Simulation summary

formula & case & method & remark & electronic energy of the third transition state relative to the separated reactants (2 Ge-O bonds form, Ge-Ge breaks and O-O breaks) [kJ/mol] \\
\hline
H₂SO₅ oxidation of the Ge–Ge linkage of GeH(OH)₂-GeH₃ (a molecular model of germanium) in water & 3 further explicit waters, etchant at 1 mol/L, its parts already together, multistep oxidation & ωB97M-V/SMD//B3LYP-D4 & this method missed its lab check; probably too high, as this functional overestimates saddles with a long O-O bond & 37.4 \\